[DFT-r2SCAN] HfIrCu (Cmcm), (010)-plane biaxial strain: -0.75%: softest optical mode frequency at q = 0 (negative if unstable) = 86.93 cm^-1
[rVV10] 2H-TaS2 (P63/mmc), -3% biaxial strain in the (0001) plane: softest optical mode frequency at q = 0 (negative if unstable) = 24.71 cm^-1